Computed values

wolfram (space group No. 229), randomly distributed Pd_W substitutional defects, defect-to-lattice-site ratio 3.0:100, frozen ions, orientationally averaged
functional: LDA + Kubo-Greenwood on PBEsol geometries
residual resistivity: 22.0 μΩ cm
residual resistivity per defect concentration: 7.3 μΩ cm per % of sites